- a-InGaZnO₄ cooled at a rate of 3 × 10¹² K/s, O atom (of a hydroxyl; neighbours Zn at 1.97 Å (which has 4 O), Zn at 1.99 Å (5 O); H at 0.972 Å; 0.97 Å from the defect) at interstitial H (charge +1; as a hydroxyl; nearest metals Zn at 2.4 Å, Zn at 2.5 Å, In at 2.7 Å, Ga at 2.7 Å and Zn at 2.8 Å): HSE06 on r²SCAN geometries (remark: such values missed their lab check; a learned potential made the glass; includes a lasting rearrangement of the glass; the sign means little, as η is near 1) oxygen-17 quadrupolar coupling C_Q 6.51 MHz, quadrupole asymmetry parameter η 0.96